Calculated properties

IrPTe in P213, #198, temperature: 600, bands: hse06, doping: 21 by r²SCAN's bands fitted to HSE06's (with spin-orbit coupling) -> HSE06+SOC band gap of the bands used (negative for band overlap) 1.45 eV
CsRbCa2H6 in Fm-3m, #225, temperature: 600, bands: hse06, doping: 21 by r²SCAN's bands fitted to HSE06's (with spin-orbit coupling) -> HSE06+SOC band gap of the bands used (negative for band overlap) 4.33 eV
tetraphosphorus triselenide in R3m, #160, temperature: 600, bands: hse06, doping: 21 by r²SCAN's bands fitted to HSE06's (with spin-orbit coupling) -> HSE06+SOC band gap of the bands used (negative for band overlap) 2.13 eV
HgCdTe2 in R3m, temperature: 300, bands: hse06, doping: 20 by r²SCAN's bands fitted to HSE06's (with spin-orbit coupling) -> HSE06+SOC band gap of the bands used (negative for band overlap) 0.25 eV
Cu2HgSiS4 in I-42m, temperature: 600, bands: hse06, doping: 21 by r²SCAN's bands fitted to HSE06's (with spin-orbit coupling) -> HSE06+SOC band gap of the bands used (negative for band overlap) 1.63 eV
potassium trithioantimonate(III) in P213, #198, temperature: 600, bands: hse06, doping: 21 by r²SCAN's bands fitted to HSE06's (with spin-orbit coupling) -> HSE06+SOC band gap of the bands used (negative for band overlap) 3.51 eV
beta-trilithium nitride, temperature: 300, bands: hse06, doping: 19 by r²SCAN's bands fitted to HSE06's (with spin-orbit coupling) -> HSE06+SOC band gap of the bands used (negative for band overlap) 2.27 eV
SbS in P-3m1 by r²SCAN's bands fitted to HSE06's (with spin-orbit coupling) -> HSE06+SOC band gap of the bands used (negative for band overlap) 0.05 eV
Sn3As4 in P-43m, temperature: 900, bands: hse06, doping: 19 by r²SCAN's bands fitted to HSE06's (with spin-orbit coupling) -> HSE06+SOC band gap of the bands used (negative for band overlap) 1.09 eV
La2GeS in I41/amd, temperature: 300, bands: hse06, doping: 20 by r²SCAN's bands fitted to HSE06's (with spin-orbit coupling) -> HSE06+SOC band gap of the bands used (negative for band overlap) -0.28 eV
K4CdGa12Sb6P4 in I-43m, #217, temperature: 300, bands: hse06, doping: 19 by r²SCAN's bands fitted to HSE06's (with spin-orbit coupling) -> HSE06+SOC band gap of the bands used (negative for band overlap) 1.06 eV
MgZn3Te4 in I-42m, #121, temperature: 900, bands: hse06, doping: 19 by r²SCAN's bands fitted to HSE06's (with spin-orbit coupling) -> HSE06+SOC band gap of the bands used (negative for band overlap) 2.17 eV